Within r2SCAN+rVV10, the etch step (*O)Si(CH3)3 + HBr(g) → (*O)SiBr(CH3)2 + CH4(g) (HBr replacing CH3) on α-cristobalite SiO$_2$(101) with 2.4 -OSi(CH3)3 nm⁻² and 2.4 OH nm⁻² (lateral cell area of 1.63 nm²) is found to have a Si-Br separation at the saddle point (bond formed in the reaction) of 2.95 Å, a C-H separation at the saddle point (bond formed in the reaction) of 1.19 Å, a r(Br-H) at the TS, bond broken of 2.06 Å, a r(Si-C) at the TS, bond broken of 2.20 Å and a lower bound for the TS imaginary mode (magnitude) of 142 cm-1.
Within r2SCAN+rVV10, the etch step (*Si)3SiBr + HBr(g) → (*Si)2SiBr2 + *SiH (HBr breaking the Si-Si back bond) on Si(111):Br with one Br per top Si (lateral cell area of 1.15 nm²) is found to have a Si-Br separation at the saddle point (bond formed in the reaction) of 3.00 Å, a Si-H separation at the saddle point (bond formed in the reaction) of 1.67 Å, a r(Br-H) at the TS, bond broken of 2.13 Å, a Si-Si interatomic distance at the saddle point, a bond the reaction breaks of 2.71 Å and a lower bound for the TS imaginary mode (magnitude) of 303 cm-1.